CoPtS₄ (No. 10) by r2SCAN+rVV10 -> calculated SOC-corrected band gap 0.00 eV
Pb₂EuI₆ (No. 166) by r2SCAN+rVV10 -> average volume of lead atoms by Bader partitioning 26.9 Å^3, average volume of europium atoms by Bader partitioning 21.9 Å^3, average volume of iodine atoms by Bader partitioning 50.9 Å^3
KNaPt(CN)₄·3H₂O (No. 9) by r2SCAN+rVV10 -> density of states effective mass for electrons 1.9 m_0, effective DOS N_c (T = 300 K) 6.6e+19 cm⁻³, energy separation to the next conduction band 2.70 eV, hole mass 0.36 m_0, hole density-of-states effective mass 3.7 m_0, hole effective density of states (Nv) at 300 K 1.8e+20 cm⁻³
LaAcTh2Sb4 (P2/m) by r2SCAN+rVV10 -> interband imaginary permittivity ε″ at 0.5 eV 1.6, interband imaginary permittivity ε″ at 0.75 eV 0.80, interband imaginary permittivity ε″ at 1 eV 0.60, interband imaginary permittivity ε″ at 1.25 eV 1.0, interband imaginary permittivity ε″ at 1.5 eV 4.0, interband imaginary permittivity ε″ at 2 eV 6.4
MoMnIrGe (No. 216) by DFT (r2SCAN) -> Mo 4d projected DOS at the Fermi level (states/eV per Mo atom) 0.69, Mn 3d projected DOS at the Fermi level (states/eV per Mn atom) 0.12, Ir 5d projected DOS at the Fermi level (states/eV per Ir atom) 0.30, Ge 4s projected DOS at the Fermi level (states/eV per Ge atom) 0.018, Ge 4p projected DOS at the Fermi level (states/eV per Ge atom) 0.091
Cs₂RbPaS₄ (No. 10) by r2SCAN+rVV10 -> m_e*[010] 2.7 m_0, conduction-band effective mass along the [101] axis 12 m_0
LiCoBO₃ (No. 2) by r2SCAN+U -> NN B–O separation 1.37 Å, NN Li–O separation 1.90 Å, NN Co–O separation 1.97 Å
Li2GeTeO6 (R3) by DFT (r2SCAN) -> effective mass of electrons 0.56 m_0
Ta₄GeC₂As (No. 187) by DFT (r2SCAN) -> 2p-projected electron count per C site in the occupied bands 3.3, occupied C 2p band centre relative to E_F -5.26 eV, 4s-projected electron count per As site in the occupied bands 1.5, occupied As 4s band centre relative to E_F -12.41 eV, 4p-projected electron count per As site in the occupied bands 3.7, occupied As 4p band centre relative to E_F -4.49 eV
Cu₂HgS (No. 122) by DFT (r2SCAN) -> Bader partial charge averaged over Cu sites 0.43 e, Bader partial charge averaged over Hg sites -0.06 e, Bader partial charge averaged over S sites -0.80 e
Y₂CoSi₂ (No. 12) by DFT (r2SCAN) -> NN Co–Si separation 2.33 Å, NN Y–Si separation 2.88 Å
NaSbBr2Cl4 (P42/m) by r2SCAN+rVV10 -> NN Sb–Cl separation 2.41 Å, NN Sb–Br separation 2.55 Å, NN Na–Cl separation 2.80 Å